Computed values

Calculations on a 6-layer stack of BN in Ab Bc Ca Ab Ca Bc stacking (sites labeled bottom to top, uppercase for anions and lowercase for cations) with HSE06 on r²SCAN+rVV10 geometries (remark: not checked against measurements) yield a share of the VBM partial charge density in layer 6 from the bottom of 0.00 %, a vacuum-aligned CBM at M (top-side vacuum reference) of -1.155 eV, a fraction of the CBM probability density in layer 1 from the bottom of 2 %, a fraction of the CBM probability density in layer 2 from the bottom of 11 %, a fraction of the CBM probability density in layer 3 from the bottom of 22 % and a fraction of the CBM probability density in layer 4 from the bottom of 45 %.